MgNi₄As₂ in P4₂/mnm, tetragonal
functional: GGA-PBEsol
magnetic moment: 0.00 Bohr magnetons per atom

KCdScTe₃ in Cmcm, orthorhombic
functional: r2SCAN+rVV10
magnetic moment: 0.00 Bohr magnetons per atom

CaSn₂Sb₂ in R3̄m, rhombohedral
functional: r2SCAN+rVV10
magnetic moment: 0.00 Bohr magnetons per atom

Bi4Ge3O12 in I-43d
functional: r2SCANh
magnetic moment: 0.00 Bohr magnetons per atom

manganese(II,III) oxide in I4₁/amd, tetragonal
functional: r2SCAN+U
magnetic moment: 0.00 Bohr magnetons per atom
experimental value: saturation moment per atom 0.264 μB (body-centred tetragonal)

Ir₂In₃ in P3̄m1, trigonal
functional: r2SCAN meta-GGA
magnetic moment: 0.00 Bohr magnetons per atom

Y₆Ag₂In in Immm, orthorhombic
functional: r2SCAN meta-GGA
magnetic moment: 0.00 Bohr magnetons per atom

La₂TiO₅ in Cmcm, orthorhombic
functional: HSE06 hybrid DFT
magnetic moment: 0.00 Bohr magnetons per atom

Rh₂GeAs in Pmc2₁, orthorhombic
functional: r2SCAN+rVV10
magnetic moment: 0.00 Bohr magnetons per atom

PrMg2Rh in Cmcm
functional: r2SCAN meta-GGA
remark: 4f moments left out
magnetic moment: 0.00 Bohr magnetons per atom

Sc4RhIn in F-43m
functional: GGA-PBEsol
magnetic moment: 0.00 Bohr magnetons per atom

garnet-type Co₃Al₂Si₃O₁₂
functional: r2SCAN+U
magnetic moment: 0.00 Bohr magnetons per atom

Nd₃Co₂B₂N₃ in I4/mmm, tetragonal
functional: r2SCAN meta-GGA
remark: 4f moments left out
magnetic moment: 0.00 Bohr magnetons per atom

trimanganese silicide in I4/mmm, tetragonal
functional: r2SCAN meta-GGA
magnetic moment: 0.27 Bohr magnetons per atom

Sr₃Al₂N₄ in Pnna, orthorhombic
functional: r2SCAN meta-GGA
magnetic moment: 0.00 Bohr magnetons per atom

ZrTi₂Bi in Cmcm, orthorhombic
functional: r2SCAN meta-GGA
magnetic moment: 0.00 Bohr magnetons per atom

lithium aluminum selenide in I4̄2d, tetragonal
functional: r2SCAN meta-GGA
magnetic moment: 0.00 Bohr magnetons per atom

LuPdGa₂ in Cmcm, orthorhombic
functional: optB86b-vdW
magnetic moment: 0.00 Bohr magnetons per atom

ZrCuGe in Pnma, orthorhombic
functional: r2SCAN meta-GGA
magnetic moment: 0.00 Bohr magnetons per atom

LiNi4Zn8 in I4/mmm
functional: r2SCAN meta-GGA
magnetic moment: 0.00 Bohr magnetons per atom

HgZnTeS in R3m
functional: r2SCAN+rVV10
magnetic moment: 0.00 Bohr magnetons per atom

SrTiO3 in Amm2
functional: r2SCAN meta-GGA
magnetic moment: 0.00 Bohr magnetons per atom

antifluorite sodium telluride
functional: r2SCAN meta-GGA
magnetic moment: 0.00 Bohr magnetons per atom

Ba₃FeMoO₇ in I4mm, tetragonal
functional: r2SCAN+U
magnetic moment: 0.00 Bohr magnetons per atom

magnesium metastannate in Pbca, orthorhombic
functional: r2SCAN meta-GGA
magnetic moment: 0.00 Bohr magnetons per atom

Mo₄FeB₃ in I4/mcm, tetragonal
functional: r2SCAN meta-GGA
magnetic moment: 0.00 Bohr magnetons per atom

TbCuOSe in P4/nmm
functional: r2SCAN meta-GGA
remark: 4f moments left out
magnetic moment: 0.00 Bohr magnetons per atom

Dy9Al5S21 in R3
functional: r2SCAN meta-GGA
remark: 4f moments left out
magnetic moment: 0.00 Bohr magnetons per atom

Ti₃Mo₂Si₃ in Amm2, orthorhombic
functional: r2SCAN meta-GGA
remark: the magnetic order is undecided
magnetic moment: 0.05 Bohr magnetons per atom

Ac₂Ag₅Zn₅ in Pmmm, orthorhombic
functional: r2SCAN meta-GGA
magnetic moment: 0.00 Bohr magnetons per atom

CdNpO₄ in C2/m, monoclinic
functional: r2SCAN meta-GGA
remark: the magnetic order is undecided
magnetic moment: 0.17 Bohr magnetons per atom

Sr₂CuGa in R3m, rhombohedral
functional: rev-vdW-DF2
magnetic moment: 0.00 Bohr magnetons per atom